thermal ALD of iridium films on Ir(111) from Ir(CH2CHCH2)3, with (CH3)2NNH2 as the second reactant (doses: 10 Pa for 2 s then 100 Pa for 10 s, with 5 s purges) was studied in a mean-field microkinetic model on RPBE//rev-vdW-DF2 (worse than guessing on published processes) (remark: this model missed its lab check; the precursor already loosens a ligand as it lands; the model has no sink for the precursor's carbon, so any that stays limits growth; no growth of Ir, with solid C favoured; that may be false, as this functional puts deposition too far uphill), where its net Ir growth per cycle (100 °C) equals 0.00 atoms/nm² and its net Ir growth per cycle (200 °C) equals 0.00 atoms/nm².